First-principles data

According to r²SCAN+rVV10, the reaction Ge-Se + NH3 → Ge-NH2 + H-Se of one molecule with one Ge-Se bond in a-GeSe (at one 2.43 Å bond picked for a low transition state, with the attacked Ge bonded to 2 Se and 2 Ge, and the leaving Se to 2 Ge at an angle of 94° to the bond, in the product) (remark: a learned potential made the glass; other bonds change too) has a Bader charge on Ge at the site of attack of 0.68 e, a Bader charge of the leaving selenium of -0.18 e, a q_Bader(N of the molecule) of -1.35 e and an AIM charge on the hydrogen atom being transferred of -0.05 e.